First-principles data

According to r2SCAN, the (101) surface of Sn3YLa4 in #140 (film thickness 11.1 Å) has an average nearest-neighbor distance ⟨d_NN⟩ of 3.207 Å, a film thickness t from the outermost nuclear positions of 9.737 Å and a shortest interatomic contact of 3.043 Å.
According to r2SCAN+D3(BJ), a two-dimensional (2D) nanosheet of VMoS4 in #12 (thickness of 2 layers) has an average nearest-neighbor distance ⟨d_NN⟩ of 2.355 Å, a thickness t measured between outermost atomic centres of 9.052 Å and an average interlayer spacing of 6.022 Å.
According to r2SCAN, the (100) surface of Ga2Pd7Sc in #139 (film thickness 6.0 Å) has an average nearest-neighbor distance ⟨d_NN⟩ of 2.550 Å, a film thickness t from the outermost nuclear positions of 4.136 Å and a shortest interatomic contact of 2.478 Å.
According to r2SCAN, the (110) surface of MgLaZnIn in F-43m (10.2 Å film) has an average nearest-neighbor distance ⟨d_NN⟩ of 3.066 Å, a film thickness t from the outermost nuclear positions of 8.585 Å and a shortest interatomic contact of 3.030 Å.
According to r2SCAN, the (100) surface of NiPt2Fe3 in #12 (film thickness 12.8 Å) has an average nearest-neighbor distance ⟨d_NN⟩ of 2.534 Å, a film thickness t from the outermost nuclear positions of 10.70 Å and a shortest interatomic contact of 2.501 Å.
At the r2SCAN level, the (100) surface of GaNbZr in #129 (film thickness 5.7 Å) shows an average nearest-neighbor distance ⟨d_NN⟩ of 2.725 Å, a film thickness t from the outermost nuclear positions of 3.770 Å and a shortest interatomic contact of 2.698 Å.
At the PBEsol level, the (100) surface of BiAuCaSe3 in #11 (film thickness 15.1 Å) shows an average nearest-neighbor distance ⟨d_NN⟩ of 2.720 Å, a film thickness t from the outermost nuclear positions of 14.05 Å and a shortest interatomic contact of 2.528 Å.
At the HSE06 level, the (110) surface of CaSr4O5 in #87 (film thickness 16.9 Å) shows an average nearest-neighbor distance ⟨d_NN⟩ of 2.437 Å, a film thickness t from the outermost nuclear positions of 15.71 Å and a shortest interatomic contact of 2.293 Å.
At the r2SCAN level, the (010) surface of Y6CuSe3S2 in C2/m (11.9 Å film) shows an average nearest-neighbor distance ⟨d_NN⟩ of 2.746 Å, a film thickness t from the outermost nuclear positions of 10.30 Å and a shortest interatomic contact of 2.603 Å.
At the r2SCAN level, the (0001) surface of Te in #152 (film thickness 9.9 Å) shows an average nearest-neighbor distance ⟨d_NN⟩ of 2.773 Å, a film thickness t from the outermost nuclear positions of 7.019 Å and a shortest interatomic contact of 2.682 Å.
At the HSE06 level, the (110) surface of B4CO4 in #82 (film thickness 8.1 Å) shows an average nearest-neighbor distance ⟨d_NN⟩ of 1.446 Å, a film thickness t from the outermost nuclear positions of 7.082 Å and a shortest interatomic contact of 1.359 Å.
At the r2SCAN level, the (11-20) surface of CuPt-ordered GaInSb2 (film thickness 6.7 Å) shows an average nearest-neighbor distance ⟨d_NN⟩ of 2.701 Å, a film thickness t from the outermost nuclear positions of 5.186 Å and a shortest interatomic contact of 2.642 Å.
At the HSE06 level, the (11-20) surface of LaCsTe2 in #166 (film thickness 14.1 Å) shows an average nearest-neighbor distance ⟨d_NN⟩ of 3.314 Å, a film thickness t from the outermost nuclear positions of 12.45 Å and a shortest interatomic contact of 3.076 Å.
According to HSE06, the (100) surface of GaNa3I4 in #139 (film thickness 9.6 Å) has an average nearest-neighbor distance ⟨d_NN⟩ of 3.192 Å, a film thickness t from the outermost nuclear positions of 6.761 Å and a shortest interatomic contact of 3.135 Å.
According to PBEsol, the (100) surface of BeCsF3 in #19 (film thickness 7.2 Å) has an average nearest-neighbor distance ⟨d_NN⟩ of 1.796 Å, a film thickness t from the outermost nuclear positions of 5.045 Å and a shortest interatomic contact of 1.475 Å.
According to r2SCAN, the (101) surface of Ru2CoAl2 in I4/mmm (9.0 Å film) has an average nearest-neighbor distance ⟨d_NN⟩ of 2.498 Å, a film thickness t from the outermost nuclear positions of 8.062 Å and a shortest interatomic contact of 2.426 Å.
According to r2SCAN+D3(BJ), a two-dimensional (2D) nanosheet of CoO2 in #166 (thickness of 2 layers) has an average nearest-neighbor distance ⟨d_NN⟩ of 1.852 Å, a thickness t measured between outermost atomic centres of 6.290 Å and an average interlayer spacing of 4.426 Å.
According to PBEsol, a slab cut parallel to the (10-10) plane of Zr3C2N (~8 Å slab cut parallel to {211} of the cubic parent structure, with Si occupying the outermost C sites) has an average nearest-neighbor distance ⟨d_NN⟩ of 2.275 Å, a thickness t measured between outermost atomic centres of 8.736 Å and a substituent–host NN distance in the slab of 2.766 Å.
At the HSE06 level, the (010) surface of Ba2GeNAs in #11 (film thickness 4.2 Å) shows an average nearest-neighbor distance ⟨d_NN⟩ of 2.255 Å, a film thickness t from the outermost nuclear positions of 2.360 Å and a shortest interatomic contact of 1.797 Å.
According to r2SCAN, the (001) surface of Ta3Sc2C4 in #12 (film thickness 6.9 Å) has an average nearest-neighbor distance ⟨d_NN⟩ of 2.168 Å, a film thickness t from the outermost nuclear positions of 5.289 Å and a shortest interatomic contact of 2.121 Å.
According to r2SCAN, the (100) surface of Nb2W2Mo3 in C2/m (5.0 Å film) has an average nearest-neighbor distance ⟨d_NN⟩ of 2.622 Å, a film thickness t from the outermost nuclear positions of 3.945 Å and a shortest interatomic contact of 2.606 Å.
According to r2SCAN, the (100) surface of Th2Pd2In in P4/mbm (7.8 Å film) has an average nearest-neighbor distance ⟨d_NN⟩ of 2.899 Å, a film thickness t from the outermost nuclear positions of 6.191 Å and a shortest interatomic contact of 2.806 Å.
According to r2SCAN, the (110) surface of AgCa2 in #62 (film thickness 7.1 Å) has an average nearest-neighbor distance ⟨d_NN⟩ of 2.948 Å, a film thickness t from the outermost nuclear positions of 6.236 Å and a shortest interatomic contact of 2.768 Å.
At the r2SCAN level, the (100) surface of Au4Pd3Y in #71 (film thickness 5.9 Å) shows an average nearest-neighbor distance ⟨d_NN⟩ of 2.820 Å, a film thickness t from the outermost nuclear positions of 4.066 Å and a shortest interatomic contact of 2.769 Å.
According to r2SCAN, the (110) surface of Ti8C3N2 in #12 (film thickness 10.2 Å) has an average nearest-neighbor distance ⟨d_NN⟩ of 2.046 Å, a film thickness t from the outermost nuclear positions of 8.765 Å and a shortest interatomic contact of 1.960 Å.
At the r2SCAN level, the (100) surface of InZrSc2 in #119 (film thickness 6.5 Å) shows an average nearest-neighbor distance ⟨d_NN⟩ of 3.056 Å, a film thickness t from the outermost nuclear positions of 4.446 Å and a shortest interatomic contact of 3.000 Å.
At the r2SCAN level, the (001) surface of In3Au in #59 (film thickness 18.1 Å) shows an average nearest-neighbor distance ⟨d_NN⟩ of 2.869 Å, a film thickness t from the outermost nuclear positions of 15.60 Å and a shortest interatomic contact of 2.812 Å.
At the r2SCAN+D3(BJ) level, a two-dimensional (2D) nanosheet of NiSeS in #166 (1-layer-thick film) shows an average nearest-neighbor distance ⟨d_NN⟩ of 2.316 Å, a thickness t measured between outermost atomic centres of 7.124 Å and a length of lattice vector a of 3.451 Å.
At the HSE06 level, the (110) surface of Cd2SeTe in #122 (film thickness 8.9 Å) shows an average nearest-neighbor distance ⟨d_NN⟩ of 2.661 Å, a film thickness t from the outermost nuclear positions of 7.278 Å and a shortest interatomic contact of 2.591 Å.
According to PBEsol, the (010) surface of Ga2InSb3 in #20 (film thickness 9.4 Å) has an average nearest-neighbor distance ⟨d_NN⟩ of 2.860 Å, a film thickness t from the outermost nuclear positions of 7.727 Å and a shortest interatomic contact of 2.786 Å.
At the r2SCAN level, the (110) surface of Co4ZrHf5 in #123 (film thickness 6.7 Å) shows an average nearest-neighbor distance ⟨d_NN⟩ of 2.681 Å, a film thickness t from the outermost nuclear positions of 4.558 Å and a shortest interatomic contact of 2.554 Å.
At the r2SCAN level, the (11-20) surface of Ni3C in P6322 (11.3 Å film) shows an average nearest-neighbor distance ⟨d_NN⟩ of 1.846 Å, a film thickness t from the outermost nuclear positions of 10.33 Å and a shortest interatomic contact of 1.781 Å.